DFT results

## tetragonal Ni2EuB2C in I4/mmm
DFT-r2SCAN results
nearest-neighbour B–C distance: 1.48 Å
nearest-neighbour Ni–B distance: 2.09 Å
nearest-neighbour Eu–C distance: 2.58 Å

## Ba5H(BO3)3 in C2221
DFT-r2SCAN results
CBM effective mass: 2.00 m_e

## tetragonal In3AgCa4 in P4/mmm
DFT-r2SCAN results
formation energy: -0.50 eV per atom

## tetragonal AlGaCu2S4 in I-42m
DFT-HSE06 results
computed E_g^dir: 2.17 eV
computed E_g (with SOC): 2.15 eV

## Rb2Ga2As2O in C2/m
r2SCAN+rVV10 results
V/N: 23.9 Å^3/atom

## cubic Zn13Y in Fm-3c
DFT-r2SCAN results
distance between nearest zinc atoms: 2.49 Å
nearest-neighbour Y–Zn distance: 3.47 Å

## CrNiRh2 in P4/mmm
DFT-r2SCAN results
magnetisation μ_0M: 0.17 T
electron spin polarisation at ε_F: 55 %

## hexagonal SnCuDy in P63mc
DFT-r2SCAN results
dysprosium 5d occupation number per atom: 2.3
Dy 5d-band center vs. E_F (occupied states): -2.68 eV
copper 3d occupation number per atom: 9.7
Cu 3d-band center vs. E_F (occupied states): -3.45 eV
tin 5s occupation number per atom: 1.3
Sn 5s-band center vs. E_F (occupied states): -8.03 eV